Simulation summary

Cl2 I1 P3 Zn6, nanosheet by PBEsol (remark: doubtful) -> ionization energy 3.92 eV
(10-10)-oriented trigonal N2 Nb1 Ta1 surface (P-3m1, no. 164), 10.0 Å slab by PET-OMAD-S (machine-learned potential) -> surface energy 1.97 J m-2
graphite (C) (P63/mmc), neutral H interstitial, 48-atom cell by SCC-DFTB+LJ (tight binding) (remark: doubtful) -> total spin magnetic moment of the cell 0.455 μB, maximum local spin moment 0.069 μB
orthorhombic Nb1 O8 Sc2 Ta1 (C222, no. 21) by PBEsol -> G_Hill 49.36 GPa, aggregate Young's modulus Y (VRH) 135.3 GPa, frequency of the highest optical mode at Γ in the computed cell 881.5 cm^-1, ν_H 0.371, speed of sound (longitudinal, polycrystalline) 6.793 km/s, polycrystalline transverse sound velocity 3.080 km/s
Al2AsP (P-4m2), Ga substituting for Al, 1 in 16 by PBE -> computed largest spacing between adjacent energy levels near the Fermi level 1.270 eV, computed ε(lowest unoccupied) − ε(highest occupied) 1.270 eV
(11-20)-oriented Li3N-type sodium nitride surface, 8.9 Å slab by PBEsol (remark: doubtful) -> vertical distance between the film's topmost and bottommost nuclei 9.518 Å
W3MoSSe7 (P3m1), Ta substituting for W (site 3 of 3), 1 in 9 by PBE+D3(BJ) -> substitution energy E_sub -0.61 eV
GeSi2N4 (P21/m), (010) surface, 7.4 Å film by PBEsol -> CBM depth below vacuum 4.89 eV
(110)-oriented rocksalt calcium sulfide surface (Fm-3m, no. 225), 10.0 Å slab by r2SCAN -> ionization energy 4.49 eV
La4BiSb (I4mm), (100) surface, 7.0 Å film by PBE -> electron work function 2.81 eV
(101)-oriented tetragonal cupric oxide surface (P4₂/mmc, no. 131), 7.6 Å slab by r2SCAN+D3(BJ) -> electronic DOS in a window of about ±0.2 eV centered on the Fermi energy 0.677 states/eV per atom
trigonal Ge7 Si1 (P3m1, no. 156), neutral Ge on the Si site (Ge(Si)), 72-atom supercell, Si-rich conditions by PET-OMat-S (machine-learned potential) -> formation energy -0.09 eV